formula; space group; case; method; remark; result
Cu; Fm-3m, #225; interstitial hydrogen atom paired with a substitutional phosphorus atom on the copper site, 108 atoms in the defect-free supercell; PBEsol on rescaled r2SCAN geometries; not checked against measurements; maximum binding energy among the configurations examined (attraction positive) -0.018 eV
Si at the Ir Σ3 (111)[1-10] symmetric tilt GB (fcc); -; replacing iridium 2.2 Å from the grain-boundary plane, one solute atom for every 0.77 nm²; DFT-r2SCAN; this method missed its lab check; E_seg vs. substitutional solute in bulk Ir (E_seg < 0: segregation favored) -0.13 eV
Cl at the Σ11 (113)[1-10] symmetric tilt grain boundary in fcc Rh; -; substituting for Rh, 1.19 solute atoms per nm²; PBEsol + Landauer transport; the same calculation in r2SCAN missed its lab check on pure metals' clean boundaries; "increase in resistance-area product over the clean boundary 0.046 fΩ m²; resistance-area product 0.248 fΩ m²; mean electron reflection probability 36.8 %; Landauer conductance per unit cross-sectional area 1.484 ×10¹⁵ S/m²"
In-Zn-O in the amorphous phase (In:Zn at. ratio 1:3); -; "O atom (bonded to 1 In and 3 Zn; 3.72 Å from the defect) at interstitial H (charge -1; as H on metal; nearest metals Zn at 1.7 Å, In at 1.9 Å, Zn at 2.6 Å, Zn at 2.8 Å and Zn at 3.2 Å)"; LAK on r2SCAN geometries; "such values missed their lab check; a learned potential made the glass; usually not the lowest form at this charge"; electric quadrupole coupling constant C_Q of the O-17 nucleus -2.42 MHz
pristine (0001) facet of α-phase Al2O3; -; "C atom (bonded to 3 H and Ga; C-Ga 1.99 Å) of intact adsorbed GaMe3, surface coverage 0.73 nm⁻²"; PBEsol ΔSCF on r2SCAN+rVV10 geometries; "its lab check passed, but had no case like this; at best metastable, as a reacted form is lower"; C 1s XPS binding energy referred to the vacuum level of the surface before adsorption and calibrated to a single measured peak 289.66 eV
gaseous RuFCl⁺; -; quartet, cation of: chlorofluororuthenium; ωB97X-D3(BJ); -; "Hirshfeld charge on Ru 1.02 e; Hirshfeld charge on F -0.12 e; Hirshfeld charge on Cl 0.09 e; Hirshfeld ρs(Ru) 2.52; Hirshfeld ρs(F) 0.20; Hirshfeld ρs(Cl) 0.28"
gaseous GeFCl3⁺; -; doublet, cation of: trichlorofluorogermane; ωB97X-D3(BJ); -; "ZPE correction 0.181 eV; lowest vibrational frequency in the harmonic approximation 109 cm⁻¹; highest harmonic vibrational frequency 816 cm⁻¹"
Pt(111) whose terrace holds 8.4 F atoms per nm²; -; etch step *PtF3 + *F → PtF4(g) (the Pt is an adatom, and takes F from the terrace), cell area 1.07 nm²; r2SCAN+rVV10; "not checked against measurements; its electronic state is in doubt; the open-shell product is less sure"; energy of reaction with the products at infinite separation 2.32 eV
BN; F-43m; O on N's site, charge +1; DFT-r2SCAN; -; "interatomic separation r(O-B) for the 4 B atoms closest to O 1.65 Å; radial force constant kr between O and each of its 4 nearest B neighbours -1.3 eV/Å²"
amorphous phase of In-Ga-Zn-O with 1:1:2 cation stoichiometry; -; O atom (bonded to 2 In, 1 Ga and 1 Zn at 1.85 to 2.31 Å), defect-free quenched configuration #1; LAK on r2SCAN geometries; "such values missed their lab check; a learned potential made the glass"; electric quadrupole coupling constant C_Q of the O-17 nucleus -2.61 MHz
monoclinic-phase (001) HfO2 on top of a-SiO2; -; "Hf atom (bonded to 6 O at 2.03 to 2.25 Å and 1 H at 2.04 Å; bonded to the added H; 1.0 Å into the monoclinic HfO2 from the interface) at an O vacancy with added 2 H (charge 0; 0.3 Å into the amorphous SiO2 from the interface) in a stack"; HSE06 ΔSCF; "atoms' shifts narrowly missed their lab check; one small model of the interface; atoms move off their sites; the frozen core made Hf's shifts 21% too large in test molecules"; Hf 4f core-level shift (CLS) referenced to the mean binding energy within the m-HfO2 in the absence of the defect 0.17 eV
corundum-type Ga2O3; -; As_O defect, atoms exchanged with reservoirs of the pure elements; DFT-HSE06; not checked against measurements; "defect formation energy at mid-gap 5.84 eV; defect charge state q (EF at midgap) 5 e; E_form at the VBM (q = +5) -5.76 eV; E_form at the VBM (q = +4) -3.37 eV; E_form at the VBM (q = +3) -0.77 eV; E_form at the VBM (q = +1) 4.97 eV"
non-crystalline Si3N4 functionalized with NH2 at 4.3 groups/nm² and NH at 4.3 groups/nm²; -; "O atom (bonded to C and Al; accepting 2 H bonds from N) of intact adsorbed AlMe2(OiPr), surface coverage 0.86 nm⁻²"; HSE06 ΔSCF on r2SCAN+rVV10 geometries; "its lab check passed, but had no case like this; one small patch, and a learned potential made the glass; the surface is metastable, as it has a lower form"; O 1s XPS binding energy referred to the vacuum level of the surface before adsorption and calibrated to a single measured peak 534.65 eV
CH3C(C)CCH3 adsorbed on Ru(0001); -; -; RPBE//rev-vdW-DF2; the same calculation in rev-vdW-DF2 missed its lab check; ΔEf [CH4(g)/H2(g) reference] 5.27 eV
the gas-phase dissociation IrCl2(OH) → IrCl(OH) + Cl; -; -; ωB97M-V//ωB97X-D3(BJ); "not checked against measurements; a ground state's spin is unsure"; 0 K bond dissociation energy 2.61 eV
AlN, layered hexagonal, buckling suppressed by constraint, In dopant on 16.7% of cation sites; -; epitaxial constraint: wurtzite-phase (0001), biaxial strain +2%, single quasirandom configuration, Al40In8N48; r2SCAN+rVV10; not checked against measurements; "lattice parameter a 3.235 Å; unit-cell edge c 4.521 Å"
aqueous [Zn(HPO4)(H2O)5]; -; "octahedral, singlet, ligand bound by 1 phosphoryl O, protonated at phosphoryl O; ligand, in any protonation state: phosphate"; B3LYP-D4/C-PCM with no outer waters; -; "bond length from Zn to the ligand's phosphoryl O 2.022 Å; shortest Zn–O(water) distance 2.153 Å; maximum Zn–O(water) bond length 2.169 Å"
Mo2N(001) slab (β phase, Mo/N termination) with C2H2 adsorbed; -; -; RPBE//rev-vdW-DF2; the same calculation in rev-vdW-DF2 missed its lab check; "E_ads (negative if bound) -1.91 eV; ΔEf [CH4(g)/H2(g) reference] 2.62 eV"
adsorbed HCN species on the N-terminated (10-11) facet of ε-phase TaN; -; -; RPBE//rev-vdW-DF2; the same calculation in rev-vdW-DF2 missed its lab check on binding energies; "free energy of adsorption with harmonic vibrational contributions at 200 °C and 10 Pa -1.17 eV; free energy of adsorption with harmonic vibrational contributions at 300 °C and 10 Pa -0.91 eV; free energy of adsorption with harmonic vibrational contributions at 400 °C and 10 Pa -0.65 eV"
one hydrogen atom at an oxygen vacancy site in amorphous InGaZnO4 with a low density of 4.75 g/cm³; -; mean across sites; DD-PBE0 + transition-state theory with r2SCAN prefactors; "a learned potential made the glass; not checked against measurements"; "log₁₀ Γ (Γ in s⁻¹), minimum-barrier hop from metal-bonded H to hydroxyl, charge +1, T = 100 °C -3.5; log₁₀ Γ (Γ in s⁻¹), minimum-barrier hop from metal-bonded H to hydroxyl, charge +1, T = 250 °C 1.3; log₁₀ Γ (Γ in s⁻¹), minimum-barrier hop from metal-bonded H to hydroxyl, charge +1, T = 400 °C 4.0"
gaseous SiH3(dmae); -; name: (2-dimethylaminoethoxy)silane; binary-encounter-Bethe (BEB) theory on Hartree-Fock orbitals with an ωB97M-V threshold; not checked against measurements; "total electron impact ionisation cross-section at 10 eV 0.195 Å²; total electron impact ionisation cross-section at 12 eV 0.555 Å²; total electron impact ionisation cross-section at 15 eV 1.88 Å²; total electron impact ionisation cross-section at 20 eV 5.43 Å²; total electron impact ionisation cross-section at 30 eV 11.3 Å²; total electron impact ionisation cross-section at 50 eV 16.4 Å²"
aqueous cleavage of the B-O bond of B(OH)2-OSi(OH)3 (a cluster model of borosilicate glass) by water (helped by H2PO4⁻); -; explicit solvation by 3 further H2O, 1 mol dm⁻³ etchant, by an associative mechanism; ωB97M-V/C-PCM//B3LYP-D4; this method missed its lab check; "free energy of the pre-reaction complex with respect to the isolated reactants at 25 °C 3.0 kJ mol⁻¹; G(TS1) − G(separated reactants) for B–O formation at 25 °C 21.4 kJ mol⁻¹; ΔG of the first intermediate (adduct) vs. separated reactants at 25 °C 13.3 kJ mol⁻¹; Gibbs free energy of the second transition state (H transfer) relative to the separated reactants at 25 °C 12.1 kJ mol⁻¹; relative Gibbs energy of the adduct INT2 (25 °C, separated reactants as zero) 10.9 kJ mol⁻¹; ΔG‡ for B-O cleavage with H transfer via TS3 measured from the separated reactants at 25 °C 26.2 kJ mol⁻¹"
transition state of the gas-phase silylation Ni(CH2CHCH2)Cp + SiH2Cl2 → Ni(SiHCl2)Cp + CH3CHCH2; -; singlet reaction channel; ωB97X-D3(BJ); -; "Ni-C distance (breaking bond) 1.98 Å; order of the breaking nickel-carbon bond from Mayer analysis 0.82; H-Si distance (breaking bond) 2.24 Å; order of the breaking hydrogen-silicon bond from Mayer analysis 0.12; forming Ni–Si bond length 2.17 Å; Ni–Si Mayer bond order (forming bond) 0.80"
Si(111) surface with each topmost Si atom bonded to one H atom; -; etch step (*Si)SiHCl2 → *SiH + SiCl2(g) (SiCl2 leaving), in-plane cell area of 1.15 nm²; RPBE//r2SCAN+rVV10; not checked against measurements; reaction energy (to the adsorbed products, before desorption) 1.35 eV